DFT results

r2SCAN+rVV10 gives In6IrO12 (R-3) a formation energy per atom of -1.65 eV per atom.
r²SCAN gives MnFe4Ga (P-1) a modulus of elasticity in shear of 67 GPa and a modulus of elasticity of 172 GPa.
r2SCAN+rVV10 gives ThSc2Co (Pnma) a net magnetic moment μ of 0.00 μ_B/atom.
r²SCAN gives Ni27Si36C (Cm) (no spin) a theoretical density of 5.34 g/cm3, an atomization energy per atom of 5.05 eV per atom and a density of states at the Fermi level of 0.278 per eV per atom.
r²SCAN predicts that Y16Hf8ON23 (Immm) (no spin) has a theoretical density of 8.23 g/cm3, an atomization energy per atom of 6.79 eV per atom and a density of states at the Fermi level of 0.192 per eV per atom.
G₀W₀@r2SCAN (with r2SCAN's spin-orbit coupling added) gives ZnSn(BO3)2 (R-3) a theoretical spin-orbit-corrected G0W0 minimum direct gap of 6.45 eV and a theoretical difference between the direct and fundamental band gaps (G0W0+SOC) of 0.41 eV.
r²SCAN gives the (01-12) facet of Zr2Co17 (R-3m) a surface energy σ of 2.43 J/m2.
r²SCAN gives the (114) surface of Sc2TiPt3 (Immm) a surface energy σ of 1.68 J/m2.
r2SCAN+rVV10 gives the (100) facet of Zr4TiSiSb2 (I4/mcm) a surface energy σ of 1.72 J/m2.
a search for surface states (r2SCAN) gives pyrochlore Er2Sn2O7 (remark: may differ on a face or cut of like energy; a learned potential puts a cut that couldn't be used 0.37 J/m² lower; 4f levels left out) a theoretical band gap narrowing due to unoccupied surface states of 1.81 eV, a theoretical energy by which filled surface states extend into the bandgap of 1.03 eV and a theoretical total extent of surface states into the band gap of 2.85 eV.
HSEsol gives ordered Cd0.5Zn0.5Te0.25Se0.75 (C2) a theoretical Eg of 1.68 eV.
r²SCAN predicts that the (105) facet of TaBe8Sn7As16 (I-4) has a surface energy σ of 0.82 J/m2.
RPBE predicts that the (110) facet of Co3B (Pnma) has a ΔE_H (RPBE) of -0.52 eV.
HSE gives In15VSe16S8 (Cm) a theoretical Eg of 2.33 eV.
RPA, on RPBE's structures predicts that the (20-1) surface of Ca2Pt2Al (C2/c) has a RPA adsorption energy of CO of -1.27 eV.
r2SCAN+rVV10 gives the (0001) facet of Ba2Mg2Al15 (R-3m) a surface energy σ of 0.87 J/m2.